pristine Ni(111), ordered monolayer of the sulfonic acid C12H26O3S (R-SO3H → RSO3* + ½ H2, R = dodecyl), molecular coverage 4.81 nm⁻², 1 per periodic cell / r2SCAN+rVV10 on rev-vdW-DF2 geometries (remark: not checked against measurements; uncertain by about 0.2 μB) / spin moment of the ferromagnetic slab after coating minus that before: 0.1 μB per molecule
pristine Co(0001), ordered monolayer of the phosphonic acid C7H9O3P (R-PO(OH)2 → RPO3H* + ½ H2, R = benzyl), molecular coverage 3.17 nm⁻², 1 per periodic cell / r2SCAN+rVV10 on rev-vdW-DF2 geometries (remark: not checked against measurements; uncertain by about 0.2 μB) / spin moment of the ferromagnetic slab after coating minus that before: 0.5 μB per molecule